{"compound": "CaH2", "space_group": "P42/mnm", "method": "r²SCAN", "C11 [GPa]": 30.91, "C12 [GPa]": 39.05, "C13 [GPa]": 23.99, "C33 [GPa]": 94.02, "C44 [GPa]": 23.83}
{"compound": "NbWAl6", "space_group": "P4/mmm", "method": "PET-OMAD-S (machine-learned potential)", "C11 [GPa]": 173.1, "C12 [GPa]": 178.2, "C13 [GPa]": 60.51, "C33 [GPa]": 280.4, "C44 [GPa]": 90.00}
{"compound": "InGa3Sb4", "space_group": "P-43m", "method": "PBEsol", "C11 [GPa]": 73.45, "C12 [GPa]": 36.23, "Γ-point frequency of the computational cell's topmost phonon branch [cm^-1]": 207.0}
{"compound": "NbMo2", "space_group": "P-3m1", "method": "PET-MAD-S 1.6 (machine-learned potential)", "remark": "doubtful: the cell is unstable against strain in DFT", "C11 [GPa]": 262.6, "C12 [GPa]": 153.4, "C13 [GPa]": 119.4, "C33 [GPa]": 302.3, "C44 [GPa]": 8.93}
{"compound": "CoCu3", "space_group": "Fm-3m", "method": "PET-OMat-S (machine-learned potential)", "C11 [GPa]": 145.6, "C12 [GPa]": 151.7, "C44 [GPa]": 113.1}
{"compound": "PbSiCS", "space_group": "R3m", "method": "PET-MAD-S 1.6+D3(BJ) (machine-learned potential)", "C11 [GPa]": 91.62, "C12 [GPa]": 38.86, "C13 [GPa]": 4.78, "C33 [GPa]": 24.90, "C44 [GPa]": -1.45}
{"compound": "ZnGeS3", "space_group": "R3c", "method": "PET-MAD-S 1.6+D3(BJ) (machine-learned potential)", "C11 [GPa]": 132.2, "C12 [GPa]": 95.27, "C13 [GPa]": 50.27, "C33 [GPa]": 128.7, "C44 [GPa]": 2.33, "Γ-point frequency of the computational cell's topmost phonon branch [cm^-1]": 370.8}
{"compound": "Ba2TiNbS6", "space_group": "P-3m1", "method": "MACE-MPA-0 (machine-learned potential)", "C11 [GPa]": 85.67, "C12 [GPa]": 36.04, "C13 [GPa]": 28.85, "C33 [GPa]": 119.2, "C44 [GPa]": 0.32}
{"compound": "W5Au3", "space_group": "Im-3m", "method": "r²SCAN", "remark": "doubtful: the cell is unstable against strain in DFT", "C11 [GPa]": 186.6, "C12 [GPa]": 311.1, "C44 [GPa]": 171.8}
{"compound": "Pb3HfZrTiO9", "space_group": "P3m1", "method": "SevenNet-0 (machine-learned potential)", "C11 [GPa]": 194.9, "C12 [GPa]": 110.7, "C13 [GPa]": 68.21, "C33 [GPa]": 181.2, "C44 [GPa]": -30.72, "Γ-point frequency of the computational cell's topmost phonon branch [cm^-1]": 767.4}
{"compound": "ZrSiC2", "space_group": "R3m", "method": "PBE", "remark": "doubtful: the cell is unstable against strain in DFT", "C11 [GPa]": 272.8, "C12 [GPa]": 85.47, "C13 [GPa]": 90.43, "C33 [GPa]": 344.0, "C44 [GPa]": -7.68}
{"compound": "Rb2LiFeF6", "space_group": "P-3m1", "method": "PBE", "C11 [GPa]": 41.13, "C12 [GPa]": 15.98, "C13 [GPa]": 6.06, "C33 [GPa]": 74.63, "C44 [GPa]": 0.02, "largest on-site spin moment [μ_B]": 3.902}
{"compound": "Co2Cu", "space_group": "P-3m1", "method": "PBEsol", "C11 [GPa]": 368.6, "C12 [GPa]": 140.1, "C13 [GPa]": 103.2, "C33 [GPa]": 365.4, "C44 [GPa]": 74.29, "Voigt-Reuss-Hill Poisson ratio ν_VRH": 0.298}
{"compound": "LiAlI4", "space_group": "P-4m2", "method": "PBE+D3(BJ)", "C11 [GPa]": 23.11, "C12 [GPa]": 31.18, "C13 [GPa]": 23.51, "C33 [GPa]": 21.44, "C44 [GPa]": 7.14}
{"compound": "PbSnTe3", "space_group": "R3m", "method": "PET-OMAD-S (machine-learned potential)", "C11 [GPa]": 51.81, "C12 [GPa]": 35.72, "C13 [GPa]": 35.69, "C33 [GPa]": 69.22, "C44 [GPa]": 2.83}
{"compound": "TaWCo6", "space_group": "P-6m2", "method": "EAM (force field)", "C11 [GPa]": 127.9, "C12 [GPa]": 388.1, "C13 [GPa]": 144.2, "C33 [GPa]": 355.1, "C44 [GPa]": 47.17}
{"compound": "SbVC2", "space_group": "R3m", "method": "PBE+D3(BJ)", "remark": "doubtful: the cell is unstable against strain in DFT", "C11 [GPa]": 224.4, "C12 [GPa]": 93.41, "C13 [GPa]": 9.66, "C33 [GPa]": 46.83, "C44 [GPa]": -16.31}